formula & case & method & remark & result \\
\hline
MoF$_6$/H(1 ML, fcc)/Ru(0001) & adsorbed as the whole molecule, 0.99 per square nanometre & r2SCAN+rVV10 & - & adsorption-induced deformation energy of the surface 0.01 eV; deformation energy of the adsorbate 0.05 eV; ΔE$_{int}$ of the deformed adsorbate and slab -0.64 eV; nonlocal dispersion contribution to the adsorption energy -0.29 eV \\
H$_2$ on hydroxylated wurtzite ZnO (10$\bar{1}$0) with 3.0 on-top OH, 3.0 bridging OH and 3.0 co-adsorbed H$_2$O molecules per nm² & adsorbed as the whole molecule, 0.75 per square nanometre & r2SCAN+rVV10 & - & adsorption-induced deformation energy of the surface 0.00 eV; deformation energy of the adsorbate 0.00 eV; ΔE$_{int}$ of the deformed adsorbate and slab -0.09 eV; nonlocal dispersion contribution to the adsorption energy -0.05 eV; ΔE$_{ZPE}$ on adsorption 0.05 eV; highest adsorbate harmonic frequency 4361 cm^-1 \\
SiH3(NMe2) adsorbed on amorphous SiO2 with 4.1 F per nm² & adsorbed as the whole molecule, 0.69 per square nanometre & r2SCAN+rVV10 & one small patch, and a learned potential made the glass; the surface is metastable, as it has a lower form & adsorption-induced deformation energy of the surface 0.02 eV; deformation energy of the adsorbate 0.01 eV; ΔE$_{int}$ of the deformed adsorbate and slab -0.57 eV; nonlocal dispersion contribution to the adsorption energy -0.37 eV \\
acetylacetone (enol) adsorbed on bare β-Ga2O3(010) & coverage 0.73 per nm², intact & r2SCAN+rVV10 & the surface is metastable, as it has a lower form; at best metastable, as a reacted form is lower in r2SCAN+rVV10; a bond of the surface opens & adsorption-induced deformation energy of the surface 2.94 eV; deformation energy of the adsorbate 3.36 eV; ΔE$_{int}$ of the deformed adsorbate and slab -8.59 eV; nonlocal dispersion contribution to the adsorption energy -0.49 eV \\
trimethyl(pyrrolidino)silane adsorbed on bare TiN(100) & coverage 0.86 per nm², intact & r2SCAN+rVV10 & - & adsorption-induced deformation energy of the surface 0.09 eV; deformation energy of the adsorbate 0.30 eV; ΔE$_{int}$ of the deformed adsorbate and slab -1.59 eV; nonlocal dispersion contribution to the adsorption energy -0.76 eV \\
SiH3NMe2 adsorbate on the bare Cu(100) surface & adsorbed as the whole molecule, 0.99 per square nanometre & r2SCAN+rVV10 & - & adsorption-induced deformation energy of the surface 0.16 eV; deformation energy of the adsorbate 2.34 eV; ΔE$_{int}$ of the deformed adsorbate and slab -4.00 eV; nonlocal dispersion contribution to the adsorption energy -0.52 eV \\
RuCpEt(CO)2 adsorbed on bare Co(0001) & adsorbed as the whole molecule, 0.68 per square nanometre & r2SCAN+rVV10 & the program warned about an electronic state & adsorption-induced deformation energy of the surface 0.25 eV; deformation energy of the adsorbate 2.47 eV; ΔE$_{int}$ of the deformed adsorbate and slab -5.03 eV; nonlocal dispersion contribution to the adsorption energy -1.00 eV \\
HNEt2 adsorbed on hydroxylated monoclinic ZrO2(-111), with 4.5 bridging OH per nm² & adsorbed as the whole molecule, 0.75 per square nanometre & r2SCAN+rVV10 & - & adsorption-induced deformation energy of the surface 0.19 eV; deformation energy of the adsorbate 0.14 eV; ΔE$_{int}$ of the deformed adsorbate and slab -1.68 eV; nonlocal dispersion contribution to the adsorption energy -0.45 eV \\
H$_2$ adsorbed on the hydroxylated (0001) surface of α-Al$_2$O$_3$, with 15.3 bridging OH groups per nm² & adsorbed as the whole molecule, 0.73 per square nanometre & r2SCAN+rVV10 & - & adsorption-induced deformation energy of the surface 0.00 eV; deformation energy of the adsorbate 0.00 eV; ΔE$_{int}$ of the deformed adsorbate and slab -0.09 eV; nonlocal dispersion contribution to the adsorption energy -0.04 eV; ΔE$_{ZPE}$ on adsorption 0.07 eV; highest adsorbate harmonic frequency 4327 cm^-1 \\
Sn(NMe2)4 adsorbed on Si0.5Ge0.5(100)-(2×1), with one Cl on each dimer atom & adsorbed as the whole molecule, 0.82 per square nanometre & r2SCAN+rVV10 & the gap nearly closes, so it's sensitive to the cell and method; one random arrangement of the alloy & adsorption-induced deformation energy of the surface 0.00 eV; deformation energy of the adsorbate 0.00 eV; ΔE$_{int}$ of the deformed adsorbate and slab -0.58 eV; nonlocal dispersion contribution to the adsorption energy -0.42 eV \\
RuCp2 adsorbed on Si(100)-(2×1), with one NH2 and one H on each dimer, and every NH2 on the same side of the row & adsorbed as the whole molecule, 0.85 per square nanometre & r2SCAN+rVV10 & - & adsorption-induced deformation energy of the surface 0.06 eV; deformation energy of the adsorbate 0.01 eV; ΔE$_{int}$ of the deformed adsorbate and slab -0.72 eV; nonlocal dispersion contribution to the adsorption energy -0.40 eV \\
SiH2I2 adsorbed on hydroxylated bixbyite Y2O3(111), with 3.1 bridging OH per nm² & coverage 0.52 per nm², intact & r2SCAN+rVV10 & at best metastable, as a reacted form is lower in r2SCAN+rVV10 & adsorption-induced deformation energy of the surface 0.81 eV; deformation energy of the adsorbate 2.08 eV; ΔE$_{int}$ of the deformed adsorbate and slab -4.82 eV; nonlocal dispersion contribution to the adsorption energy -0.40 eV; ΔE$_{ZPE}$ on adsorption 0.05 eV; highest adsorbate harmonic frequency 1986 cm^-1 \\
Ga(NMe2)3 adsorbed on hydroxylated bixbyite In2O3(111), with 3.4 bridging OH per nm² & coverage 0.56 per nm², intact & r2SCAN+rVV10 & a bond of the surface opens & adsorption-induced deformation energy of the surface 1.49 eV; deformation energy of the adsorbate 1.87 eV; ΔE$_{int}$ of the deformed adsorbate and slab -6.36 eV; nonlocal dispersion contribution to the adsorption energy -0.82 eV \\
Zr(NMe2)4 adsorbed on bare W(110) & adsorbed as the whole molecule, 0.88 per square nanometre & r2SCAN+rVV10 & at best metastable, as a reacted form is lower in r2SCAN+rVV10 & adsorption-induced deformation energy of the surface 0.48 eV; deformation energy of the adsorbate 1.45 eV; ΔE$_{int}$ of the deformed adsorbate and slab -6.05 eV; nonlocal dispersion contribution to the adsorption energy -1.43 eV \\
ClF$_3$ on hydroxylated m-HfO$_2$ ($\bar{1}$11) with 2.3 on-top OH, 2.3 bridging OH and 2.3 co-adsorbed H$_2$O molecules per nm² & adsorbed as the whole molecule, 0.76 per square nanometre & r2SCAN+rVV10 & partly dissociated, with a bond stretched by over 18% & adsorption-induced deformation energy of the surface 1.20 eV; deformation energy of the adsorbate 1.32 eV; ΔE$_{int}$ of the deformed adsorbate and slab -4.38 eV; nonlocal dispersion contribution to the adsorption energy -0.34 eV; ΔE$_{ZPE}$ on adsorption 0.03 eV; highest adsorbate harmonic frequency 609 cm^-1 \\
freestanding MoS$_2$ monolayer with adsorbed HI & adsorbed as the whole molecule, 0.72 per square nanometre & r2SCAN+rVV10 & - & adsorption-induced deformation energy of the surface 0.00 eV; deformation energy of the adsorbate 0.00 eV; ΔE$_{int}$ of the deformed adsorbate and slab -0.20 eV; nonlocal dispersion contribution to the adsorption energy -0.14 eV; ΔE$_{ZPE}$ on adsorption 0.02 eV; highest adsorbate harmonic frequency 2280 cm^-1 \\
Mo(NMe2)4 adsorbed on β-Si3N4(0001) with 6.0 NH2 and 6.0 NH per nm² & adsorbed as the whole molecule, 0.67 per square nanometre & r2SCAN+rVV10 & - & adsorption-induced deformation energy of the surface 0.01 eV; deformation energy of the adsorbate 0.01 eV; ΔE$_{int}$ of the deformed adsorbate and slab -0.66 eV; nonlocal dispersion contribution to the adsorption energy -0.48 eV \\
EtSH adsorbed on bare Ir(111) & coverage 0.98 per nm², intact & r2SCAN+rVV10 & - & adsorption-induced deformation energy of the surface 0.12 eV; deformation energy of the adsorbate 0.05 eV; ΔE$_{int}$ of the deformed adsorbate and slab -1.87 eV; nonlocal dispersion contribution to the adsorption energy -0.43 eV \\
N$_2$ adsorbed on the clean AlN(10$\bar{1}$0) surface & adsorbed as the whole molecule, 1.08 per square nanometre & r2SCAN+rVV10 & - & adsorption-induced deformation energy of the surface 0.03 eV; deformation energy of the adsorbate 0.00 eV; ΔE$_{int}$ of the deformed adsorbate and slab -0.51 eV; nonlocal dispersion contribution to the adsorption energy -0.11 eV; ΔE$_{ZPE}$ on adsorption 0.05 eV; highest adsorbate harmonic frequency 2396 cm^-1 \\
ClF3 adsorbed on chlorinated rutile TiO2(110), with 2.6 terminal Cl and 2.6 bridging Cl per nm² & coverage 0.87 per nm², intact & r2SCAN+rVV10 & at best metastable, as a reacted form is lower in r2SCAN+rVV10 & adsorption-induced deformation energy of the surface 0.53 eV; deformation energy of the adsorbate 0.58 eV; ΔE$_{int}$ of the deformed adsorbate and slab -2.26 eV; nonlocal dispersion contribution to the adsorption energy -0.28 eV; ΔE$_{ZPE}$ on adsorption 0.02 eV; highest adsorbate harmonic frequency 695 cm^-1 \\
TaF5 adsorbed on bare Ge(100), with buckled dimers (p(2×2)) & coverage 0.78 per nm², intact & r2SCAN+rVV10 & - & adsorption-induced deformation energy of the surface 0.25 eV; deformation energy of the adsorbate 1.24 eV; ΔE$_{int}$ of the deformed adsorbate and slab -2.62 eV; nonlocal dispersion contribution to the adsorption energy -0.27 eV; ΔE$_{ZPE}$ on adsorption 0.00 eV; highest adsorbate harmonic frequency 710 cm^-1 \\
Cl(ads) on bare In$_{0.5}$Ga$_{0.5}$As(110), atomic adsorption & adsorbate surface density 0.69 × 10¹⁸ m⁻² & r2SCAN+rVV10 & the alloy is an ordered stand-in & adsorption-induced deformation energy of the surface 0.88 eV; ΔE$_{int}$ of the deformed adsorbate and slab -3.57 eV; nonlocal dispersion contribution to the adsorption energy -0.10 eV; ΔE$_{ZPE}$ on adsorption 0.03 eV; highest adsorbate harmonic frequency 320 cm^-1 \\
SiH$_3$(NiPr$_2$) on 4H-SiC(0001) terminated by one OH group per surface Si atom & adsorbed as the whole molecule, 1.02 per square nanometre & r2SCAN+rVV10 & an idealized termination & adsorption-induced deformation energy of the surface 0.01 eV; deformation energy of the adsorbate 0.01 eV; ΔE$_{int}$ of the deformed adsorbate and slab -0.56 eV; nonlocal dispersion contribution to the adsorption energy -0.42 eV \\
pyrrole adsorbed on bare Rh(111) & adsorbed as the whole molecule, 1.01 per square nanometre & r2SCAN+rVV10 & - & adsorption-induced deformation energy of the surface 0.33 eV; deformation energy of the adsorbate 1.35 eV; ΔE$_{int}$ of the deformed adsorbate and slab -4.06 eV; nonlocal dispersion contribution to the adsorption energy -0.61 eV \\
SiH2I2 adsorbed on bare amorphous InGaZnO4 & coverage 0.86 per nm², intact & r2SCAN+rVV10 & one small patch, and a learned potential made the glass; at best metastable, as a reacted form is lower in r2SCAN+rVV10 & adsorption-induced deformation energy of the surface 1.54 eV; deformation energy of the adsorbate 2.54 eV; ΔE$_{int}$ of the deformed adsorbate and slab -5.83 eV; nonlocal dispersion contribution to the adsorption energy -0.58 eV; ΔE$_{ZPE}$ on adsorption 0.04 eV; highest adsorbate harmonic frequency 2254 cm^-1 \\
atomic O adsorbed on fluorinated MgO(111), with 13.1 bridging F per nm² & coverage 1.09 per nm² & r2SCAN+rVV10 & a bond of the surface opens & adsorption-induced deformation energy of the surface 3.38 eV; ΔE$_{int}$ of the deformed adsorbate and slab -3.90 eV; nonlocal dispersion contribution to the adsorption energy -0.09 eV; ΔE$_{ZPE}$ on adsorption 0.11 eV; highest adsorbate harmonic frequency 1121 cm^-1 \\
AlCl3 on the unhydroxylated, clean rutile GeO2(110) slab & non-dissociative adsorption, θ = 0.93 nm⁻² & r2SCAN+rVV10 & - & adsorption-induced deformation energy of the surface 2.18 eV; deformation energy of the adsorbate 3.00 eV; ΔE$_{int}$ of the deformed adsorbate and slab -7.88 eV; nonlocal dispersion contribution to the adsorption energy -0.54 eV; ΔE$_{ZPE}$ on adsorption 0.04 eV; highest adsorbate harmonic frequency 604 cm^-1 \\
HfCl4 adsorbed on bare GaN(10-10) & coverage 1.01 per nm², intact & r2SCAN+rVV10 & - & adsorption-induced deformation energy of the surface 2.05 eV; deformation energy of the adsorbate 4.69 eV; ΔE$_{int}$ of the deformed adsorbate and slab -10.74 eV; nonlocal dispersion contribution to the adsorption energy -0.69 eV; ΔE$_{ZPE}$ on adsorption 0.03 eV; highest adsorbate harmonic frequency 308 cm^-1 \\